Simulation summary

According to DFT (PBEsol), Sn3Mg2Se2Te3 (Immm) (+1.5% (001) biaxial strain) has a strain energy per atom of 3.696 meV/atom and an average in-plane stress (tensile positive) of 1.427 GPa.
According to SevenNet-0 (machine-learned potential), Mn6FeInO2 (Fm-3m) (-1.2% (001) biaxial strain) has a mean atomic volume of 16.5 A^3/atom.